First-principles data

- boron migration along the Si⁰–Si³⁺–O pathway in model A of the interface between (110) silicon and SiO2 (entry 1, with Si–Si bond length 2.33 Å and Si–O–Si bond angle 125°) under an applied strain of -6.0%: PET-MAD (a learned potential) reaction energy of the hop -1.11 eV, activation energy for migration 1.40 eV
- O jump along the O–Si(4+)–O linkage around site 1 (∠Si–O–Si = 123° and 150°) in Si(001)–SiO2 interface model B: PET-MAD (a learned potential) reaction energy of the hop -0.806 eV, activation energy for migration 0 eV